Simulation summary

crystal & system & method & remark & ⁶⁹Ga A-tensor eigenvalue of least magnitude [MHz] & ⁶⁹Ga A-tensor eigenvalue of intermediate magnitude [MHz] & principal value of A(⁶⁹Ga) with the greatest magnitude [MHz] \\
\hline
GaN & As-Mn pair (AsN–MnGa), charge +1, spin 3/2, about Cs symmetry, nucleus: Ga with 4 N at 1.91 to 1.97 Å, 2.84 Å from the atom with the most spin, mean of 2 alike & HSE06 & the isotropic part lacks core polarization & 11.6 & 12.5 & 14.9 \\